Calculated properties

- YRhIn2 (Cmcm): r²SCAN heat of formation -0.7 eV per atom
- YTl2BiSe4 (P2/m): HLE16 average electron effective mass 0.29 m0
- Lu10CuAu (No. 139), uniaxially strained by +2.4% along [001], zero transverse strain: PET-OMAD-S (machine-learned potential) (remark: without LO-TO splitting) highest phonon wavenumber at q = 0 (without LO–TO splitting) 108 cm-1
- AgSnGaF6 (No. 149), -3% (11-20) biaxial strain: HSE03 computed energy band gap 3.9 eV
- MgLaPd2Ge (No. 119): r²SCAN ρλ along the c-axis 27.53 10⁻¹⁶ Ω m²
- YLuH4 (P4/mmm), 1 + 1 superlattice: AM05 near-Fermi-level density of states (DOS, window half-width ≈ 0.4 eV) 0.214 states/eV per atom
- Mn3Pb (No. 194): r²SCAN total magnetic moment per atom 3.0 Bohr magnetons per atom
- Ga2GeSe (No. 122): GGA-PBEsol bulk elastic modulus 57 GPa
- Sc3Pd2Zn3 (No. 189): GGA-PBEsol lowest zone-center optical phonon frequency (negative if imaginary) 52.54 cm-1
- ZrRhPdAu (No. 47): PET-MAD-S 1.6 (machine-learned potential) (remark: without LO-TO splitting) highest phonon wavenumber at q = 0 (without LO–TO splitting) 187 cm-1
- Li2La4Pd3Pt3 (No. 139): optB88-vdW near-Fermi-level density of states (DOS, window half-width ≈ 0.4 eV) 0.412 states/eV per atom
- Sc4Se3STe2 (No. 5): HISS V/N 27 Å³/atom
- KCaClBr2 (No. 63): r²SCAN lattice parameter along the a axis 4.252 Å, cell length b 14.09 Å, c-axis length 10.23 Å, D_calc 2.973 g/cm^3, mean NN distance 2.890 Å, avg. distance from K to its 8 NNs 3.367 Å
- CoCu2In2 (No. 156): r²SCAN (remark: doubtful) V/N 16 Å³/atom
- SrCaAuAg (No. 216): HSE V/N 27 Å³/atom
- CuPS3 (No. 136), pressure: 6 GPa: r2SCAN+D4 (remark: without LO-TO splitting) highest phonon wavenumber at q = 0 (without LO–TO splitting) 596 cm-1
- half-Heusler HfIrBi: PET-OMAD-S (machine-learned potential) bulk elastic modulus 127 GPa
- Ti4GaN2S (No. 187): GGA-PBEsol bulk elastic modulus 180 GPa
- CsTaOI3Br (P1): rVV10 bulk elastic modulus 20 GPa
- TiNi2Al3 (No. 164): WC (remark: doubtful: it includes the strain energy of another functional's geometry) heat of formation -0.5 eV per atom
- Nb5Ge (No. 65): HSE heat of formation -0.2 eV per atom
- Zr2P2O (No. 12): SG4 near-Fermi-level density of states (DOS, window half-width ≈ 0.2 eV) 0.179 states/eV per atom
- NbRuPdCu (No. 47): MACE-MPA-0 (machine-learned potential) lowest zone-center optical phonon frequency (negative if imaginary) 128.3 cm-1
- CuGaAl (No. 129): WC near-Fermi-level density of states (DOS, window half-width ≈ 0.2 eV) 0.286 states/eV per atom